Simulation summary

formula	symmetry	method	V/N [Å3/atom]
SSc₂Se₂	R3̄m	r2SCAN+D3(BJ)	22.8